First-principles data

Compound  Space group  System  Theory  Remark  Result  measured
WB₄  P6₃/mmc  -  rev-vdW-DF2  not checked against measurements  formation enthalpy -0.24 eV atom⁻¹  -
wurtzite BeO  -  S substituting for O (S_O)  DFT-r2SCAN  -  nearest-neighbour S–O distance, charge state +4 1.68 Å; S displacement from the ideal lattice site, charge state +4 0.73 Å; nearest-neighbour S–O distance, charge state +3 1.64 Å; S displacement from the ideal lattice site, charge state +3 0.47 Å; nearest-neighbour S–O distance, charge state +2 1.75 Å; S displacement from the ideal lattice site, charge state +2 0.33 Å  -
gas-phase reaction HfEt(OMe)3 → HfEt(OMe)2 + OMe  -  -  PBE0-D3(BJ)  not checked against measurements  bond dissociation enthalpy at 298 K 490.7 kJ/mol; reaction entropy at 298 K and 1 bar 182 J/(mol K)  -
perovskite SrTiO₃ with 3 Sr replaced by Ba in a supercell of 4 formula units  -  lowest arrangement found, (111) film at 0% biaxial strain, space group Pm, pseudocubic axes a ≤ b ≤ c, single domain at 0 K and fixed strain  DFT-PBEsol  the same calculation in r2SCAN+rVV10 missed its lab check; for one orientation of the dopants; the cell is polar, so this may be a frozen ferroelectric's response; omits the quantum motion that keeps real SrTiO3 non-polar  min. principal dielectric constant (static) 44.6; median eigenvalue of the static permittivity tensor εs 85.3; ε_static (largest eigenvalue) 107  -
interstitial H near the interface of Al2O3 on Si(001)  -  6.4 Å into the amorphous Al2O3 from interface 2, the lower (001) face of Si against Al2O3, bonded to 1 O at charge +1, bonded to 2 Al at charge -1  DFT-HSE06  one site in one model; shallow levels aren't counted  q(EF = E_VBM), Si 1 e; charge state of lowest formation energy at the Si conduction band minimum -1 e  -
gas-phase reaction Lu(OMe)3 → LuH(OMe)2 + HCHO  -  -  transition-state theory on ωB97M(2)//PBE0-D3(BJ)  not checked against measurements; the saddle lies below the separated products  base-10 logarithm of the high-pressure limiting rate constant (in s⁻¹) at 200 °C -9.9; base-10 logarithm of the high-pressure limiting rate constant (in s⁻¹) at 300 °C -5.0; base-10 logarithm of the high-pressure limiting rate constant (in s⁻¹) at 400 °C -1.5  -
Mo (110), bare  -  reaction MoCp2H2 → C10H11Mo* + H* (by C-H scission; MoCp2H2 = bis(cyclopentadienyl)dihydridomolybdenum) at a full inhibitor layer of acetylacetone (enol) (bound by Hacac → C5H7O2* + ½ H2; 3.3 per nm²), in-plane cell area 1.54 nm²  r2SCAN+rVV10  -  reacting C···H separation at the transition state 1.54 Å; reacting H···Mo separation at the transition state 3.14 Å; reacting C···Mo separation at the transition state 2.51 Å  -
NiAs-type NiBi  -  -  DFT-r2SCAN  -  unit-cell edge length a 4.117 Å; unit-cell edge length c 5.241 Å  a = 4.07, c = 5.34 Å (NiAs type, 55 at% Ni)